DFT results

bixbyite La2O3, interstitial W, Δμi = 0 for all elements, relative to the elemental phases by HSE (remark: a lower state may be missing; a hybrid suits this metal reservoir poorly; not checked against measurements) → defect formation energy E^f for a mid-gap Fermi level 2.40 eV, thermodynamically stable charge state at EF = E_VBM + Eg/2 4 e, defect formation energy at the valence band maximum (q = +5) -9.91 eV, defect formation energy at the valence band maximum (q = +4) -7.49 eV, defect formation energy at the valence band maximum (q = +3) -4.95 eV, defect formation energy at the valence band maximum (q = +2) -1.54 eV
a shorted capacitor of polar (Pca21) Hf0.5Zr0.5O2 (001) between Si-ended CoSi2(001) electrodes, 8 cation planes thick, ordered alloy, fluorite-type CoSi2 strained to fit the film, abrupt single-domain model, polarization counted from cubic fluorite, with 1/2 H added for each outermost cation at its top interface, polarized away from the top interface by RPBE on r2SCAN+rVV10 geometries (remark: not checked against measurements; the electrode is strained by up to 5.1%; includes any change in the interface's reconstruction) → H incorporation energy at the interface vs. the stoichiometric interface and H2 at 0 K (uncorrected) -0.24 eV per H added